- BaScGa (space group P4/nmm, #129): r²SCAN electrons per atom (filled shells, Ba 5p) 6.0, band centre from the Fermi level (filled shells, Ba 5p) -14.02 eV, electrons per atom (filled shells, Sc 3d) 1.7, band centre from the Fermi level (filled shells, Sc 3d) -1.02 eV, electrons per atom (filled shells, Ga 4s) 1.4, band centre from the Fermi level (filled shells, Ga 4s) -5.67 eV
- Pu2F5 (space group Ibam): r2SCAN+U electrons per atom (filled shells, Pu 6d) 0.8, band centre from the Fermi level (filled shells, Pu 6d) -8.51 eV, electrons per atom (filled shells, Pu 5f) 5.6, band centre from the Fermi level (filled shells, Pu 5f) -1.52 eV, electrons per atom (filled shells, F 2p) 5.5, band centre from the Fermi level (filled shells, F 2p) -7.89 eV
- Ag<sub>3</sub>Au (space group Pmmn, #59): r²SCAN electrons per atom (filled shells, Ag 4d) 9.9, band centre from the Fermi level (filled shells, Ag 4d) -4.68 eV, electrons per atom (filled shells, Au 5d) 9.8, band centre from the Fermi level (filled shells, Au 5d) -4.31 eV
- BSCCO-2223 (Sr<sub>2</sub>Ca<sub>2</sub>Bi<sub>2</sub>Cu<sub>3</sub>O<sub>10</sub>): r2SCAN+U electrons per atom (filled shells, O 2p) 5.2, band centre from the Fermi level (filled shells, O 2p) -3.13 eV
- La<sub>6</sub>AgAl (space group I4/mmm, #139): r²SCAN electrons per atom (filled shells, La 5d) 2.3, band centre from the Fermi level (filled shells, La 5d) -1.09 eV, electrons per atom (filled shells, La 4f) 0.1, band centre from the Fermi level (filled shells, La 4f) -0.76 eV, electrons per atom (filled shells, Ag 4d) 9.7, band centre from the Fermi level (filled shells, Ag 4d) -4.84 eV
- CaZn<sub>2</sub>Sb<sub>2</sub> (space group P-3m1, #164): r2SCAN+rVV10 electrons per atom (filled shells, Zn 3d) 10, band centre from the valence band top (filled shells, Zn 3d) -7.86 eV, electrons per atom (filled shells, Sb 5s) 1.8, band centre from the valence band top (filled shells, Sb 5s) -9.86 eV, electrons per atom (filled shells, Sb 5p) 4.8, band centre from the valence band top (filled shells, Sb 5p) -2.92 eV
- URhGa (space group P-62m, #189): r²SCAN electrons per atom (filled shells, U 6d) 2.7, band centre from the Fermi level (filled shells, U 6d) -2.79 eV, electrons per atom (filled shells, U 5f) 2.9, band centre from the Fermi level (filled shells, U 5f) -0.84 eV, electrons per atom (filled shells, Rh 4d) 8.1, band centre from the Fermi level (filled shells, Rh 4d) -3.05 eV
- La3YCu4 (space group P4/mmm): r²SCAN electrons per atom (filled shells, La 5d) 2.4, band centre from the Fermi level (filled shells, La 5d) -1.88 eV, electrons per atom (filled shells, La 4f) 0.2, band centre from the Fermi level (filled shells, La 4f) -1.42 eV, electrons per atom (filled shells, Y 4d) 2.2, band centre from the Fermi level (filled shells, Y 4d) -1.98 eV
- La<sub>6</sub>BiO<sub>12</sub> (space group R-3, #148): r²SCAN electrons per atom (filled shells, Bi 6p) 1.1, band centre from the Fermi level (filled shells, Bi 6p) -3.44 eV, electrons per atom (filled shells, O 2p) 4.8, band centre from the Fermi level (filled shells, O 2p) -1.29 eV
- Nb<sub>5</sub>Au<sub>4</sub>Si<sub>4</sub> (space group I4/m, #87): r²SCAN electrons per atom (filled shells, Nb 4d) 4.4, band centre from the Fermi level (filled shells, Nb 4d) -2.49 eV, electrons per atom (filled shells, Au 5d) 9.6, band centre from the Fermi level (filled shells, Au 5d) -5.73 eV, electrons per atom (filled shells, Si 3p) 3.0, band centre from the Fermi level (filled shells, Si 3p) -4.15 eV
- Ba<sub>2</sub>Mg<sub>4</sub>GaSi<sub>3</sub> (space group P-4m2, #115): r²SCAN electrons per atom (filled shells, Ba 5p) 6.0, band centre from the Fermi level (filled shells, Ba 5p) -13.36 eV, electrons per atom (filled shells, Ga 4s) 1.6, band centre from the Fermi level (filled shells, Ga 4s) -5.60 eV, electrons per atom (filled shells, Ga 4p) 2.8, band centre from the Fermi level (filled shells, Ga 4p) -1.80 eV
- YAc<sub>3</sub>O<sub>6</sub> (space group R-3, #148): r²SCAN electrons per atom (filled shells, Y 4d) 1.2, band centre from the valence band top (filled shells, Y 4d) -1.70 eV, electrons per atom (filled shells, Ac 6d) 1.1, band centre from the valence band top (filled shells, Ac 6d) -1.64 eV, electrons per atom (filled shells, Ac 5f) 0.4, band centre from the valence band top (filled shells, Ac 5f) -1.15 eV
- Pd<sub>2</sub>HfSb (space group P6<sub>3</sub>/mmc, #194): r²SCAN electrons per atom (filled shells, Sb 5p) 3.6, band centre from the Fermi level (filled shells, Sb 5p) -4.07 eV
- GeVO<sub>4</sub> (space group I-4, #82): r2SCAN+U electrons per atom (filled shells, Ge 4s) 0.5, band centre from the valence band top (filled shells, Ge 4s) -9.19 eV, electrons per atom (filled shells, Ge 4p) 0.9, band centre from the valence band top (filled shells, Ge 4p) -6.24 eV, electrons per atom (filled shells, V 3d) 3.0, band centre from the valence band top (filled shells, V 3d) -4.21 eV
- Sr<sub>2</sub>SnS<sub>4</sub> (space group Ama2, #40): r2SCAN+rVV10 electrons per atom (filled shells, Sn 5s) 1.2, band centre from the valence band top (filled shells, Sn 5s) -7.79 eV, electrons per atom (filled shells, Sn 5p) 2.1, electrons per atom (filled shells, S 3p) 5.0, band centre from the valence band top (filled shells, S 3p) -1.40 eV
- In<sub>2</sub>BP<sub>3</sub>O<sub>12</sub> (space group P6<sub>3</sub>/m, #176): r²SCAN electrons per atom (filled shells, P 3p) 1.1, band centre from the valence band top (filled shells, P 3p) -4.94 eV, electrons per atom (filled shells, O 2p) 5.0, band centre from the valence band top (filled shells, O 2p) -2.63 eV
- Sr<sub>7</sub>Y<sub>6</sub>F<sub>31</sub> (space group R3, #146): r²SCAN electrons per atom (filled shells, Y 4d) 1.0, band centre from the valence band top (filled shells, Y 4d) -8.55 eV, electrons per atom (filled shells, F 2p) 5.7, band centre from the valence band top (filled shells, F 2p) -7.91 eV
- Zr<sub>2</sub>Co<sub>3</sub>Ga (space group P6<sub>3</sub>/mmc, #194): r²SCAN electrons per atom (filled shells, Zr 4d) 3.2, band centre from the Fermi level (filled shells, Zr 4d) -2.33 eV, electrons per atom (filled shells, Co 3d) 7.7, band centre from the Fermi level (filled shells, Co 3d) -2.64 eV, electrons per atom (filled shells, Ga 4s) 1.2, band centre from the Fermi level (filled shells, Ga 4s) -7.38 eV
- Mn<sub>2</sub>Ni<sub>9</sub>Ga (space group P4/mmm, #123): r²SCAN electrons per atom (filled shells, Ga 4p) 2.6, band centre from the Fermi level (filled shells, Ga 4p) -4.34 eV
- TaNbAuC (space group R3m, #160): r²SCAN electrons per atom (filled shells, Ta 5d) 3.8, band centre from the Fermi level (filled shells, Ta 5d) -3.64 eV, electrons per atom (filled shells, Nb 4d) 4.1, band centre from the Fermi level (filled shells, Nb 4d) -3.12 eV, electrons per atom (filled shells, Au 5d) 9.5, band centre from the Fermi level (filled shells, Au 5d) -4.89 eV
- ordered Hf<sub>0.5</sub>Ti<sub>0.5</sub>Au<sub>3</sub> (space group Pmm2, #25): r²SCAN electrons per atom (filled shells, Hf 5d) 3.1, band centre from the Fermi level (filled shells, Hf 5d) -3.42 eV, electrons per atom (filled shells, Ti 3d) 2.9, band centre from the Fermi level (filled shells, Ti 3d) -2.07 eV, electrons per atom (filled shells, Au 5d) 9.6, band centre from the Fermi level (filled shells, Au 5d) -5.10 eV
- KSr(BH4)3 (space group Pna21): r²SCAN electrons per atom (filled shells, K 3p) 6.0, band centre from the valence band top (filled shells, K 3p) -11.25 eV, electrons per atom (filled shells, B 2p) 2.9, band centre from the valence band top (filled shells, B 2p) -0.94 eV, electrons per atom (filled shells, H 1s) 1.0, band centre from the valence band top (filled shells, H 1s) -2.11 eV
- BaPtGe (space group Pnma, #62): r²SCAN electrons per atom (filled shells, Ge 4p) 3.3, band centre from the Fermi level (filled shells, Ge 4p) -2.47 eV
- FrHg3F7 (space group C2/m): r²SCAN electrons per atom (filled shells, Hg 5d) 9.9, band centre from the valence band top (filled shells, Hg 5d) -3.94 eV, electrons per atom (filled shells, F 2p) 5.7, band centre from the valence band top (filled shells, F 2p) -2.25 eV
- Ho<sub>3</sub>WB<sub>7</sub> (space group Cmcm, #63): r²SCAN electrons per atom (filled shells, Ho 5d) 2.1, band centre from the Fermi level (filled shells, Ho 5d) -3.16 eV, electrons per atom (filled shells, W 5d) 4.7, band centre from the Fermi level (filled shells, W 5d) -3.56 eV, electrons per atom (filled shells, B 2p) 2.5, band centre from the Fermi level (filled shells, B 2p) -3.85 eV
- ScPdGa<sub>2</sub> (space group Cmcm, #63): r²SCAN electrons per atom (filled shells, Sc 3d) 1.8, band centre from the Fermi level (filled shells, Sc 3d) -1.94 eV, electrons per atom (filled shells, Pd 4d) 9.2, band centre from the Fermi level (filled shells, Pd 4d) -3.78 eV, electrons per atom (filled shells, Ga 4s) 1.1, band centre from the Fermi level (filled shells, Ga 4s) -6.88 eV
- PbLaFe2O6 (space group Imm2): r2SCAN+U electrons per atom (filled shells, Pb 6s) 1.9, band centre from the Fermi level (filled shells, Pb 6s) -5.65 eV, electrons per atom (filled shells, Pb 6p) 0.9, band centre from the Fermi level (filled shells, Pb 6p) -3.68 eV, electrons per atom (filled shells, La 5d) 1.1, band centre from the Fermi level (filled shells, La 5d) -3.61 eV
- Pd2Pt9Zn (space group P4/mmm): r²SCAN electrons per atom (filled shells, Pd 4d) 9.3, band centre from the Fermi level (filled shells, Pd 4d) -2.79 eV, electrons per atom (filled shells, Pt 5d) 9.0, band centre from the Fermi level (filled shells, Pt 5d) -3.31 eV, electrons per atom (filled shells, Zn 3d) 10, band centre from the Fermi level (filled shells, Zn 3d) -7.15 eV
- Sc<sub>2</sub>BiN (space group P4/nmm, #129): r²SCAN electrons per atom (filled shells, N 2p) 4.2, band centre from the Fermi level (filled shells, N 2p) -4.02 eV
- PaPt<sub>2</sub>Al (space group P6<sub>3</sub>/mmc, #194): r²SCAN electrons per atom (filled shells, Al 3p) 2.1, band centre from the Fermi level (filled shells, Al 3p) -3.55 eV
- LiVOsSi (space group F-43m, #216): r²SCAN electrons per atom (filled shells, V 3d) 4.0, band centre from the valence band top (filled shells, V 3d) -1.88 eV, electrons per atom (filled shells, Os 5d) 7.2, band centre from the valence band top (filled shells, Os 5d) -3.02 eV, electrons per atom (filled shells, Si 3p) 3.2, band centre from the valence band top (filled shells, Si 3p) -3.87 eV
- Pd5In2Ga (space group Pbam): r²SCAN electrons per atom (filled shells, Ga 4s) 1.1, band centre from the Fermi level (filled shells, Ga 4s) -7.24 eV, electrons per atom (filled shells, Ga 4p) 2.1, band centre from the Fermi level (filled shells, Ga 4p) -3.82 eV